First-principles data

Crystal & Symmetry & Method & Result \\
\hline
Fm-3m Ar(100) on C2/m Zn2V2O7(110) & - & r2SCAN+rVV10 with HSE06 band edges & valence band offset (film relative to the substrate) -2.92 eV; conduction band offset (film relative to the substrate) 4.04 eV \\
Ge2Os4Y & P4_2/mnm & GGA-PBEsol & calculated density 14.72 g cm⁻³; decomposition energy (negative if stable) 90 meV atom⁻¹; DOS at the Fermi level 0.61 per eV per atom \\
Fm-3m CaF2(111)/P6_3/mmc BaAgSb(10-10) & - & r2SCAN+rVV10 & interface separation energy 0.229 J/m2; closest atomic contact across the interface 2.41 Å; dipole-induced potential shift at the interface -0.216 eV \\
Al2NiZn & Pnma & r²SCAN & formation energy from the elements -0.3 eV atom⁻¹ \\
P6/mmm LaGa2(0001)/Fm-3m Cu(111) & - & r2SCAN+rVV10 & interface separation energy 2.85 J/m2; closest atomic contact across the interface 2.54 Å; contact potential difference Φ(film) − Φ(substrate) -0.704 eV \\
R-3c Al2O3(0001)/P-3m1 SnS2(0001) & - & r2SCAN+rVV10 & interface separation energy 0.379 J/m2; closest atomic contact across the interface 2.68 Å; dipole-induced potential shift at the interface 0.542 eV \\
F-43m InP(110) on a P6_3/m Ba4Ta2O9(10-10) substrate & - & r2SCAN+rVV10 with HSE06 band edges & valence band offset (film relative to the substrate) 1.08 eV; conduction band offset (film relative to the substrate) -3.13 eV \\
P4/nmm LaOCl(001) on Fd-3m Ge(110), fit 2 & - & r2SCAN+rVV10 & interface separation energy 0.190 J/m2; closest atomic contact across the interface 3.09 Å; dipole-induced potential shift at the interface 0.0352 eV \\
Fm-3m Na2Te(111)/Fm-3m K2Te(111) & - & r2SCAN+rVV10 & interface separation energy 0.244 J/m2; closest atomic contact across the interface 3.18 Å; dipole-induced potential shift at the interface 0.396 eV \\
Fm-3m PbSe(100)/P6_3mc MgTe(10-10), coincidence cell 2 & - & r2SCAN+rVV10 & interface separation energy 0.394 J/m2; closest atomic contact across the interface 2.67 Å; dipole-induced potential shift at the interface -1.03 eV \\
Fm-3m MgO(100)/P4_2/nmc ZrO2(001) & - & r2SCAN+rVV10 & interface separation energy 0.563 J/m2; closest atomic contact across the interface 2.12 Å; dipole-induced potential shift at the interface -0.713 eV \\
Fm-3m Pt(100)/P2_1/c HfO2(10-1) & - & r2SCAN+rVV10 & closest atomic contact across the interface 1.97 Å; dipole-induced potential shift at the interface 0.860 eV \\